First-principles data

Q: What does HSE06 give for a Be<sub>In</sub> center in c-In<sub>2</sub>O<sub>3</sub>?
A: The net spin moment (charge 0) is 1 μB and the net spin moment (charge -1) is 0 μB.

Q: What does r²SCAN give for a neutral Va<sub>Er</sub> center in ErPdSn (P-62m, No. 189) (Er-rich conditions)?
A: The formation energy is 3.49 eV.